{"formula": "Al6N5As", "sg": "P31m", "xc": "HSE06 hybrid DFT", "computed band gap [eV]": 3.98}